First-principles data

## AlInAu₂Pt₂Ti₂ (P4̄m2), on the lattice of Ti2Pt2Cu2InAl
DFT-PBEsol results
electronic DOS in a window of about ±0.2 eV centered on the Fermi energy: 0.570 states/eV per atom

## TiAl3 (Pmmm), on the lattice of NiAl3
SCAN results
electronic DOS in a window of about ±0.2 eV centered on the Fermi energy: 0.402 states/eV per atom
average vF: 4.011 10⁵ m/s

## Co₂CsP₂ (I4/mmm), -1.6% uniaxial strain along [001]
DFT-PBEsol results
electronic DOS in a window of about ±0.2 eV centered on the Fermi energy: 0.457 states/eV per atom
strain-induced change in total energy: 1.243 meV atom⁻¹
uniaxial stress (tension positive): -1.267 GPa

## InCuPtSc (F4̄3m)
DFT (LDA) results
electronic DOS in a window of about ±0.2 eV centered on the Fermi energy: 0.504 states/eV per atom
average vF: 5.589 10⁵ m/s

## Sn₃Pt₃Zr₂Hf (Amm2)
DFT-HSE06 results
electronic DOS in a window of about ±0.2 eV centered on the Fermi energy: 0.382 states/eV per atom

## TaNbSn (I4mm)
DFT-PBEsol results
electronic DOS in a window of about ±0.2 eV centered on the Fermi energy: 0.477 states/eV per atom
average vF: 4.643 10⁵ m/s
Voigt–Reuss–Hill shear modulus: 88.42 GPa
Hill Young's modulus EH: 226.5 GPa
c11: 256.9 GPa
c12: 139.2 GPa

## TiWTaC₃ (R3)
DFT-HSE06 results
electronic DOS in a window of about ±0.2 eV centered on the Fermi energy: 0.670 states/eV per atom

## HfPdAgAl (F-43m), at 5 GPa
DFT-r2SCAN results
electronic DOS in a window of about ±0.2 eV centered on the Fermi energy: 0.357 states/eV per atom
average vF: 5.535 10⁵ m/s

## NaCl-type SnAs
SCAN results
electronic DOS in a window of about ±0.2 eV centered on the Fermi energy: 0.294 states/eV per atom
average vF: 15.94 10⁵ m/s

## TiHfSe₂Te₂ (Pm), +1% biaxial strain in the (100) plane
r²SCAN+rVV10 results
electronic DOS in a window of about ±0.2 eV centered on the Fermi energy: 0.281 states/eV per atom
strain-induced change in total energy: 1.805 meV atom⁻¹
average in-plane normal stress (+ tensile, − compressive): 1.136 GPa

## NbAs₂ (P6₄22)
DFT-HSE06 results
electronic DOS in a window of about ±0.2 eV centered on the Fermi energy: 0.442 states/eV per atom

## HgMnSe₂ (R3̄m)
DFT-HSE06 results
electronic DOS in a window of about ±0.2 eV centered on the Fermi energy: 0.116 states/eV per atom
spin polarisation of the electronic states near the Fermi level: 99.75 %
maximum local spin moment: 3.796 Bohr magnetons

## GaNbTiHf (P4mm)
WC results
electronic DOS in a window of about ±0.2 eV centered on the Fermi energy: 1.020 states/eV per atom
average vF: 3.373 10⁵ m/s

## L12 Ni₃Mn (Pm3̄m), +1.6% biaxial strain in the (001) plane
DFT (LDA) results
electronic DOS in a window of about ±0.2 eV centered on the Fermi energy: 1.339 states/eV per atom
average vF: 2.098 10⁵ m/s
spin polarisation of the electronic states near the Fermi level: 16.74 %
maximum local spin moment: 2.938 Bohr magnetons
measured: unstrained Ni3Mn (Pm-3m): ordered moment = 3.18 μB (powder, for Mn, ordered, W = 0.905, neutron diffraction)

## W₂MoN₃ (R32)
DFT-r2SCAN results
electronic DOS in a window of about ±0.2 eV centered on the Fermi energy: 0.489 states/eV per atom

## BiSnCu₂Au₂ (I4mm)
DFT-HSE06 results
electronic DOS in a window of about ±0.2 eV centered on the Fermi energy: 0.289 states/eV per atom

## Au₃Ca₂Sr (P4/mmm), on the lattice of SrCa2Zn3
r²SCAN+SOC results
electronic DOS in a window of about ±0.2 eV centered on the Fermi energy: 0.645 states/eV per atom

## ZrHfB₂ (Amm2)
DFT-r2SCAN results
electronic DOS in a window of about ±0.2 eV centered on the Fermi energy: 0.563 states/eV per atom
average vF: 4.076 10⁵ m/s
intraband plasma frequency ωp (isotropic average): 4.899 eV
orientationally averaged ρλ figure of merit: 10.77 10⁻¹⁶ Ω m²

## CuNiRu (I4mm)
TM results
electronic DOS in a window of about ±0.2 eV centered on the Fermi energy: 1.251 states/eV per atom
average vF: 2.835 10⁵ m/s

## ZnAg₃La₄ (P4/mmm), at 2 GPa
vdW-DF3-opt2 results
electronic DOS in a window of about ±0.2 eV centered on the Fermi energy: 1.021 states/eV per atom

## Zr6N (P-31m)
DFT-HSE06 results
electronic DOS in a window of about ±0.2 eV centered on the Fermi energy: 0.535 states/eV per atom

## AgNi₂Ru (R3̄m)
r²SCAN-L results
electronic DOS in a window of about ±0.2 eV centered on the Fermi energy: 1.116 states/eV per atom
average vF: 3.215 10⁵ m/s

## In₃CdSr₂ (Cm)
HISS results
electronic DOS in a window of about ±0.2 eV centered on the Fermi energy: 0.289 states/eV per atom

## NiTe (Cmcm), on the lattice of PtTe
DFT-HSE06 results
electronic DOS in a window of about ±0.2 eV centered on the Fermi energy: 0.487 states/eV per atom
average vF: 5.377 10⁵ m/s

## NbTaSi (Fmmm)
MS1 results
electronic DOS in a window of about ±0.2 eV centered on the Fermi energy: 0.581 states/eV per atom

## RhZrSc₄ (P4/mmm)
PBEsol+SOC results
electronic DOS in a window of about ±0.2 eV centered on the Fermi energy: 1.335 states/eV per atom

## hexagonal Sb₂Te (P3̄m1), +1.6% uniaxial strain along [1-100], other dimensions held
rVV10 results
electronic DOS in a window of about ±0.2 eV centered on the Fermi energy: 0.060 states/eV per atom
strain-induced change in total energy: 1.984 meV atom⁻¹
uniaxial stress (tension positive): 1.160 GPa

## MoW₄ (Fmmm), +2.4% uniaxial strain along [010]
mBEEF results
electronic DOS in a window of about ±0.2 eV centered on the Fermi energy: 0.489 states/eV per atom

## NiPtSi (P3m1), +3.6% uniaxial strain along [1-100], other dimensions held
HSEsol results
electronic DOS in a window of about ±0.2 eV centered on the Fermi energy: 0.305 states/eV per atom
strain-induced change in total energy: 15.72 meV atom⁻¹
uniaxial stress (tension positive): 10.12 GPa

## ZrTiPd (P4/nmm), -0.8% biaxial strain in the (001) plane
optPBE-vdW results
electronic DOS in a window of about ±0.2 eV centered on the Fermi energy: 0.935 states/eV per atom
strain-induced change in total energy: 0.963 meV atom⁻¹
average in-plane normal stress (+ tensile, − compressive): -0.458 GPa

## Ga₂Nb₆C (P4/mmm)
DFT-PBEsol results
electronic DOS in a window of about ±0.2 eV centered on the Fermi energy: 0.642 states/eV per atom
Voigt–Reuss–Hill shear modulus: 55.66 GPa
Hill Young's modulus EH: 152.2 GPa
c11: 280.9 GPa
c12: 147.4 GPa
c13: 143.9 GPa

## Ag₂PdY₃ (P4/mmm), on the lattice of Sc3PdAg2
DFT (LDA) results
electronic DOS in a window of about ±0.2 eV centered on the Fermi energy: 0.757 states/eV per atom